Ir3ZnAl2 (space group P4/mmm) was studied in r2SCAN meta-GGA, where its R at λ = 450 nm equals 42 %, its R at λ = 550 nm equals 44 %, its R at λ = 633 nm equals 44 % and its R at λ = 650 nm equals 44 %. CrNiRhIr (space group Pmm2) was studied in r2SCAN meta-GGA, where its R at λ = 450 nm equals 65 %, its R at λ = 550 nm equals 68 %, its R at λ = 633 nm equals 69 % and its R at λ = 650 nm equals 69 %. SrMg2Zn2Ge2 (space group R-3m) was studied in r2SCAN meta-GGA, where its R at λ = 450 nm equals 59 %, its R at λ = 550 nm equals 51 %, its R at λ = 633 nm equals 54 % and its R at λ = 650 nm equals 53 %. Within r2SCAN meta-GGA, IrPt2Ge4 (space group C2/m) is found to have a R at λ = 450 nm of 48 %, a R at λ = 550 nm of 52 %, a R at λ = 633 nm of 55 % and a R at λ = 650 nm of 55 %.